Computed values

Q: What does PET-OMat-S (machine-learned potential) give for tetragonal Ti8NiIrCo2 in No. 139?
A: The transverse speed of sound in a polycrystal is 2.987 km/s and the elastic Debye temperature is 406.1 K.

Q: What does GAM give for the (100) surface of RhCu2In in I-4m2 (5.8 Å film) (remark: doubtful)?
A: The work function is 4.26 eV.